Calculated properties

[DFT (r2SCAN)] a-InGaZnO (In:Ga:Zn = 2:1:2), O atom (neighbours Zn at 1.92 Å (which has 4 O), Zn at 1.95 Å (4 O), Zn at 1.96 Å (4 O), In at 2.13 Å (5 O)), quenched, defect-free, sample ID 5 (remark: not checked against measurements; a learned potential made the glass): O 1s binding energy shift in the initial-state approximation, relative to the O mean in the pristine film = -0.43 eV
[HSE06 on r²SCAN geometries] a-InGaO (In:Ga = 1:1), O atom (bonded to 1 In and 2 Ga at 1.86 to 2.15 Å) (the higher in coupling of 2 such), quenched, defect-free, sample ID 6 (remark: such values missed their lab check; a learned potential made the glass): oxygen-17 quadrupolar coupling C_Q = 5.51 MHz
[r²SCAN ΔSCF on HSE06 geometries] amorphous HfO2 on amorphous InGaZn4O7, O atom (bonded to 1 H at 0.99 Å and 3 Hf at 2.14 to 2.40 Å; bonded to the added H; 2.6 Å into the amorphous HfO2 from the interface) at interstitial H (charge +1; 1.8 Å into the amorphous HfO2 from the interface) in a stack (remark: atoms' shifts narrowly missed their lab check; one small model of the interface): EB(O 1s, with defect) − EB(O 1s, same atom without defect) = 2.11 eV
[r²SCAN+rVV10] Sr/W-codoped ZrO₂ in the antipolar Pbca phase, 3.12 cation% Sr and 3.12 cation% W, cell and ions relaxed to zero stress, single Zr₃₀SrWO₆₄ SQS cell (remark: not checked against measurements): smallest of the three pseudocubic lattice parameters = 5.044 angstrom, intermediate-length cell edge in the pseudocubic setting = 5.096 angstrom, longest cell edge in the pseudocubic setting = 5.265 angstrom
[HSE06 on r²SCAN geometries] amorphous Ga-Zn oxide (Ga:Zn = 5:1), O atom (bonded to 2 Ga and 1 Zn; 3.42 Å from the defect) at an O vacancy (charge 0; the missing O was bonded to 2 Ga and 1 Zn; nearest metals Ga at 1.3 Å, Zn at 1.8 Å, Ga at 2.4 Å, Ga at 2.9 Å and Zn at 3.5 Å) (remark: such values missed their lab check; a learned potential made the glass): oxygen-17 quadrupolar coupling C_Q = 5.58 MHz
[r²SCAN on r²SCAN+rVV10 geometries] (001) facet of monoclinic-phase HfO₂, fluorinated to 7.6 bridging F per nm², C atom (in C4F5; bonded to 2 C and F) of reacted hexafluorobutadiene (split into C4F5 (on Hf and O) and F (on Hf)), at a coverage of 0.95/nm² (remark: one of several forms of this termination; the surface is metastable, as it has a lower form; other products may be lower): net Bader charge of the carbon atom in the ground state = 0.56 e, Bader atomic charge q(C) in the core-hole final state, hole charge counted = -0.61 e, screening electrons gained by the adsorbate with the core hole (Bader count, which overstates charge transfer) = 0.19
[LAK on r²SCAN geometries] a-InGaZnO (In:Ga:Zn = 2:3:1), Ga atom (bonded to 4 O; 3.19 Å from the defect) at interstitial H (charge -1; as H on metal; nearest metals Ga at 1.9 Å, In at 1.9 Å, Ga at 3.0 Å, Ga at 3.2 Å and Ga at 3.3 Å) (remark: such values missed their lab check; a learned potential made the glass; usually not the lowest form at this charge): ⁷¹Ga NMR quadrupolar coupling parameter C_Q = 13.4 MHz
[rev-vdW-DF2] reaction Rh(MeCp)(chd)* + O* → Rh(MeCp)* + cyclo[CH(O)CHCH2CH2CHCH]* on Rh(211) precovered with 7.9 O per nm², 1.78 nm² cell, chd: 1,3-cyclohexadiene (remark: this method missed its lab check on clean surfaces' barriers; the layer rearranges into a higher form than its reference, and a lower one may exist; an adsorbate's ring lies on the surface, and has nearly left its metal; the barrier may be too low, as DFT didn't follow the whole path; an earlier saddle may be higher): activation energy relative to the separately adsorbed reactants = 1.06 eV
[DD-PBE0 on HSE06 geometries] monoclinic ZrO₂ in P2₁/c, magnesium dopant on a zirconium site next to a niobium dopant on a zirconium site, charge -2, spin 1/2, about C1 symmetry, nucleus: O with 1 Nb at 2.01 Å and 2 Zr at 2.09 to 2.14 Å, 2.01 Å from the atom with the most spin (remark: the sign means little, as η is near 1): ¹⁷O quadrupolar coupling constant CQ = -1.41 MHz
[hybrid DFT (HSE06)] rock-salt MgO, boron dopant on a magnesium site next to a fluorine dopant on an oxygen site, charge +1, spin 1/2, about Cs symmetry, nucleus: B with 3 O at 1.51 to 1.53 Å and 3 Mg at 2.53 to 2.54 Å, part of the defect and with the most spin (remark: in a test radical the isotropic part was over 25% off the all-electron value): smallest-magnitude principal value of the ¹¹B hyperfine tensor = 559 MHz, middle ¹¹B hyperfine tensor eigenvalue (ordered by magnitude) = 560 MHz, ¹¹B hyperfine tensor eigenvalue of largest magnitude = 671 MHz, core-polarization contribution to the ¹¹B isotropic hyperfine coupling constant = -35.1 MHz
[DD-PBE0 on HSE06 geometries] alpha-quartz SiO2 in P3221, S on O's site next to a vacancy of O, charge -1, spin 1/2, about C1 symmetry (remark: a lower, rearranged state exists): N↑ − N↓ summed over all O atoms = 0.29 electrons, N↑ − N↓ summed over all S atoms = 0.03 electrons, N↑ − N↓ summed over all Si atoms = 0.68 electrons
[hybrid DFT (HSE06)] Si monovacancy near the interface between HfO₂ and Si(001), 0.3 Å into the Si from interface 2, the lower (001) face of Si against HfO2, at a site bonded to 2 O + 2 Si (remark: one site in one model; one charge is only metastable; the defect moves or rebonds away from this site; includes a wider rearrangement of the stack; this method missed its lab check): defect level (+1/0) above EV of a-HfO₂ = 1.92 eV, trap depth below the conduction band of amorphous HfO₂, +1/0 transition = 3.63 eV
[HISS] an O vacancy near the interface of orthorhombic HfO2(100) on amorphous SiO2, 0.3 Å into the orthorhombic HfO2 from interface 1, at a site bonded to 2 Hf + 1 Si (remark: one site in one model; a metastable level in HSE06; includes a wider rearrangement of the stack; the same calculation in HSE06 missed its lab check): trap energy above the o-HfO₂ valence band maximum, +2/+1 transition = 5.34 eV, trap energy above the o-HfO₂ valence band maximum, +1/0 transition = 3.57 eV
[harmonic transition-state theory on optB88-vdW//rev-vdW-DF2] adsorbed RuH₂(PF₃)₄ splitting into adsorbed RuH₂(PF₃)₃ and adsorbed PF₃ on the Al-terminated (100) facet of RuAl, precovered with 4.3 C₂H₅ nm⁻², supercell area of 1.61 nm² (remark: the same calculation in rev-vdW-DF2 missed its lab check on clean surfaces' barriers; an adsorbed state may be short-lived; only a state on top of the layer, and a chemisorbed one may have been missed; the barrier may be too high, as the path starts above the reactants' lowest state; may be too fast, as any rise to the separated fragments isn't counted): log10 of the forward rate constant in s⁻¹ at 200 °C = -1.1, log10 of the forward rate constant in s⁻¹ at 300 °C = 1.3, log10 of the forward rate constant in s⁻¹ at 400 °C = 2.9
[r²SCAN+rVV10] InF₃ surface with (01-12) orientation, ligand transfer F* + AlH(CH3)2 → H* + AlF(CH3)2, which hands H to a top In atom (originally bonded to 6 F), 1.17 nm² supercell: change in zero-point energy on adsorption, before reaction = 0.08 eV, zero-point energy correction to the reaction energy, from separated reactants to separated products = 0.01 eV
[LDA on r²SCAN+rVV10 geometries] unsupported 6-cation-layer (100) slab cleaved from ferroelectric o-Hf₀.₅Zr₀.₅O₂ (Pca21), polar along c, Hf and Zr alternating plane by plane, 1×2 supercell, clean, 2 In replacing Hf and 1 missing O per 51 Å² cell, dopants placed in the surface cation layer of the face that had the lower vacuum level prior to doping (remark: not checked against measurements; the doped film is only metastable): solution energy per In, taking up bixbyite In₂O₃ and giving off monoclinic HfO₂ = 0.009 eV per In, doping-induced change in the work function difference between faces (initially higher vacuum-level face minus initially lower) = 0.14 eV
[TASK on r²SCAN geometries] Zn₂SnO₄ (P₄₁₂₂) with 25% of the Sn sites occupied by Hf (3.1×10²¹ cm⁻³), periodically doped with neutral impurities, r2SCAN cell parameters from before doping, excluding SOC (remark: not checked against measurements): VBM energy of the doped crystal relative to the pristine VBM, after alignment at the host cores = -0.023 eV, retained spectral weight at the valence band maximum (VBM) = 99 %, Hf character of the VBM = 0.2 %, dopant-induced CB edge shift (host-core reference) = 0.305 eV, CBM spectral weight = 92 %, fraction of the conduction band edge state on hafnium = 1.6 %
[r²SCAN+rVV10] rocksalt-structured AlN with 4.17% of its cation sites taken by Be and 4.17% by Si, cell and ions relaxed to zero stress, single Al₄₄Be₂Si₂N₄₈ SQS cell: effective coordination of Al atoms = 6.0, mean bond distance of Al to its bonded neighbours = 2.012 angstrom, effective coordination of Si atoms = 5.9, mean bond distance of Si to its bonded neighbours = 1.931 angstrom, effective coordination of Be atoms = 3.9, mean bond distance of Be to its bonded neighbours = 1.852 angstrom
[HSE06//r²SCAN+rVV10] a single Na adatom on bare InAs(110) (remark: the same calculation in r2SCAN+rVV10 missed its lab check on barriers): Ea for hopping along the fast-diffusion direction = 0.355 eV, hopping diffusion barrier along the second easiest direction = 0.576 eV
[RPBE//rev-vdW-DF2] loss of one Cl atom from adsorbed SiBrCl to the surface, forming SiBr* and Cl*, on Si-terminated Mo₅Si₃(110) (remark: not checked against measurements): reaction energy for separately adsorbed reactants and products = -0.25 eV
[HISS] B3 AlAs, missing arsenic atom, spin state with total moment 1 μB for defect charge +2 and 0 μB for defect charge +1 (remark: one charge is never the lowest (negative U); such barriers missed their lab check, and real ones can be far lower): classical barrier to hole trapping by the defect in charge state +1, from configuration-coordinate curves = 0.02 eV, Marcus hole-capture barrier, q = +1 = 0.01 eV
[r²SCAN on r²SCAN+rVV10 geometries] 2H-MoSe2 (P63/mmc) with F on 1% of the Se sites (3.2×10²⁰ cm⁻³), bulk layered crystal, periodic array of neutral dopants, at the undoped r2SCAN+rVV10 lattice, site symmetry m, no spin-orbit coupling (remark: not checked against measurements; another form is close in energy, and other methods may prefer it; one dopant per cell can't show mixed charge states): number of itinerant carriers in the host bands per dopant = 0.00
[PBEsol ΔSCF on HSE06 geometries] Al₂O₃ on a 4H-SiC(0001) substrate, O atom (bonded to 3 Al at 1.78 to 1.89 Å; 3.2 Å from the defect's centre; 2.8 Å into the amorphous Al2O3 from the interface at the Si face (0001) of 4H-SiC) at an O vacancy (charge 0; 2.9 Å into the amorphous Al2O3 from the interface at the Si face (0001) of 4H-SiC) in a stack (remark: atoms' shifts narrowly missed their lab check; one small model of the interface): O 1s BE shift (reference: mean peak position inside the amorphous Al₂O₃, defect absent) = -0.81 eV, O 1s ΔBE (initial-state part, ref. mean BE inside a-Al₂O₃ without the defect) = -0.61 eV, final-state relaxation component of the oxygen 1s photoemission shift from the average line inside the amorphous Al₂O₃ before the defect is introduced = -0.20 eV
[r²SCAN ΔSCF] BN in F-43m, beryllium dopant on a boron site next to a missing nitrogen atom, charge 0, atom: B with 3 N at 1.53 Å, 1.6 Å from the defect (remark: such values missed their lab check, which had only other elements): B 1s core-level binding energy shift from the defect-free crystal = -0.37 eV, initial-state B 1s binding-energy shift with respect to the pristine crystal = 0.49 eV, core-hole screening component of the boron 1s XPS chemical shift vs. the defect-free crystal = -0.86 eV
[HISS] wurtzite AlN in P63mc, Cr on Al's site, net spin 1 μB at charge +2 and 2 μB at charge +1 (remark: such values missed their lab check): emission FWHM at 0 K for electron capture in charge state +2 = 0.66 eV
[DFT (PBEsol)] otherwise H-covered Si(110), band of the bend of SiH bonded to three Si (the lower in wavenumber of 2 such; one mode per cell) at the reacting site after the step Si2H6(g) → SiH3* + SiH3* (at two bonded surface atoms (bare Si and bare Ge)), 1.3 nm² cell (remark: not checked against measurements; the product may have lower forms): absolute IR intensity A per cell (E-field perpendicular to the surface) = 0.4 km/mol
[HSE06 (partly with r²SCAN force constants) + T-matrix and Boltzmann transport] zinc indium gallium oxide ZnInGaO₄ in R3m, lithium dopant on a gallium site, ordered approximant, net defect charge -2 e, 1×10²⁶ defects/m³, e-ph scattering omitted (remark: the same calculation in r2SCAN missed its lab check on dopants that give free carriers; the real, disordered material conducts heat much less well): average phonon-defect scattering rate at 1.5 THz due to the mass difference only = 0.36 ns⁻¹, average phonon-defect scattering rate at 4 THz due to the mass difference only = 3.8 ns⁻¹
[hybrid DFT (HSE06)] cubic Y₂O₃, silicon dopant on an yttrium site next to a missing oxygen atom, charge +2, spin 1/2, on the Y site with 6 O at a mean 2.28 Å, about C1 symmetry, nucleus: Y with 5 O at 2.20 to 2.51 Å, 4.01 Å from the atom with the most spin (remark: hardly checked against measurements for such a metal; the orbital term is left out, and may be large; the isotropic part lacks core polarization): ⁸⁹Y isotropic hyperfine coupling constant = -63.8 MHz, ⁸⁹Y uniaxial hyperfine constant (A∥ − a_iso)/2 = -5.43 MHz
[DFT (LDA)] Zn and Sn co-doped wurtzite GaN (12.5% and 12.5% of cation sites, respectively), zero stress, single Ga₃₆Zn₆Sn₆N₄₈ SQS, homogeneous polarization switching via the nonpolar h-BN-like phase (remark: not checked against measurements): polarisation switching barrier = 398.9 meV per formula unit, ΔE(reversed − initial), same dopant site occupancy = -2.5 meV per formula unit, Ps = ΔP/2 along the c axis = 131.9 μC cm⁻²
[r²SCAN+rVV10] anatase TiO2 with 1 In for Ti and 1 V for Ti in 16 formula units, lowest arrangement found, stress-free, space group P1 (remark: not checked against measurements): shortest lattice parameter = 3.783 angstrom, second-longest lattice constant = 3.789 angstrom, length of the longest unit-cell vector = 9.628 angstrom, V/f.u. = 34.51 Å³, maximum displacement d_max from ideal sites = 0.38 angstrom
[HSE06 on r²SCAN geometries] a-InGaZnO (In:Ga:Zn = 3:1:2), Ga atom (with a share of the trapped electrons; neighbours O at 1.88, 1.88, 2.08 and 2.14 Å; nearest metal In at 2.71 Å; 1.79 Å from the defect) at an O vacancy with one H 2.3 Å away (charge -1; as H on metal; the missing O was bonded to 3 In and 1 Ga; the metals nearest to the vacant site are Ga at 1.8 Å, In at 2.1 Å, In at 2.3 Å, In at 2.7 Å and Zn at 3.0 Å) (remark: such values missed their lab check; a learned potential made the glass; the structure isn't a minimum in HSE06; it may ionize in a larger cell; metals trap two of the electrons, and in HSE06 such forms are almost never as stable as charge +1; the sign means little, as η is near 1): ⁷¹Ga NMR quadrupolar coupling parameter C_Q = -19.6 MHz, electric field gradient asymmetry parameter = 0.92
[optB88-vdW//rev-vdW-DF2] the reaction N2H4* → 2 NH2* on Ru(0001) precovered with 2.9 PF3 per nm², 1.02 nm² cell (remark: the same calculation in rev-vdW-DF2 missed its lab check on clean surfaces' barriers): activation energy from the adsorbed reactant = 0.40 eV, reverse activation barrier from the separately adsorbed products = 1.91 eV, ETS(covered) − ETS(clean), both relative to the gas phase = -0.20 eV